BaMgPdCd (Cm, No. 8) was studied in DFT-r2SCAN, where its lattice constant a equals 8.291 Å, its lattice parameter b equals 4.785 Å, its unit cell dimension c equals 6.368 Å, its density equals 5.549 g/cc, its average nearest-neighbor distance ⟨d_NN⟩ equals 2.907 Å and its Cd–neighbour distance averaged over the 6 closest atoms equals 2.885 Å.
Cu2TeBr6 (R-3, No. 148) (under uniaxial strain of -1.2% in the [1-100] direction) was studied in HSE06+D3 (remark: doubtful: the cell may not be fully relaxed), where its lattice constant a equals 6.790 Å, its unit cell dimension c equals 19.73 Å, its density equals 4.615 g/cc and its mean ε_trans equals -0.608 %.
Within r²SCAN+D3(BJ), SrCdAsI (R-3m, No. 166) (+1% isotropic strain within the (0001) plane) is found to have a lattice constant a of 4.553 Å, a unit cell dimension c of 43.67 Å, a density of 5.106 g/cc, an average nearest-neighbor distance ⟨d_NN⟩ of 2.993 Å, a min. Cd–1NN distance of 2.761 Å and a longest Cd–X distance (X = first-shell neighbor) of 2.797 Å.
ScIrGa2 (Cmcm, No. 63) (under 1.5 GPa) was studied in DFT-r2SCAN, where its lattice constant a equals 4.193 Å, its lattice parameter b equals 9.611 Å, its unit cell dimension c equals 6.558 Å, its density equals 9.465 g/cc, its average nearest-neighbor distance ⟨d_NN⟩ equals 2.585 Å and its min. Ir–1NN distance equals 2.530 Å.
Within DFT-PBEsol, ordered NaSn0.5Ge0.5Te2 (Fmm2, No. 42) is found to have a lattice constant a of 8.356 Å, a lattice parameter b of 10.43 Å, a unit cell dimension c of 13.31 Å, a density of 4.281 g/cc and an average nearest-neighbor distance ⟨d_NN⟩ of 2.757 Å.
K2AgSbO4 (I-4, No. 82) (-2% isotropic strain within the (001) plane) was studied in DFT-r2SCAN, where its lattice constant a equals 6.216 Å, its unit cell dimension c equals 7.509 Å, its density equals 4.256 g/cc, its average nearest-neighbor distance ⟨d_NN⟩ equals 2.166 Å, its min. Sb–1NN distance equals 1.888 Å and its longest Sb–X distance (X = first-shell neighbor) equals 1.888 Å.
Within DFT-PBEsol, Mn3Mo (Immm, No. 71) (-1.6% isotropic strain within the (001) plane) is found to have a lattice constant a of 3.006 Å, a lattice parameter b of 3.914 Å, a unit cell dimension c of 7.986 Å, a density of 9.218 g/cc, an average nearest-neighbor distance ⟨d_NN⟩ of 2.468 Å and a min. Mo–1NN distance of 2.467 Å.
Al2Te5 (Cmc21, No. 36) (-1% isotropic strain within the (001) plane) was studied in HSE06+D3, where its lattice constant a equals 4.102 Å, its lattice parameter b equals 15.88 Å, its unit cell dimension c equals 14.02 Å, its density equals 5.033 g/cc, its average nearest-neighbor distance ⟨d_NN⟩ equals 2.652 Å and its min. Te–1NN distance equals 2.561 Å.